Computed values

* GaSc2N3 (No. 36), Cd incorporated on the Sc sublattice, 1 in 12: r2SCAN meta-GGA substitution energy 6.01 eV
* MgAu, film, in (110) orientation,, about 9 Å thick, with Ag for the outermost Au: DFT (PBE) density of states within about 0.2 eV of the Fermi level 0.384 states/eV per atom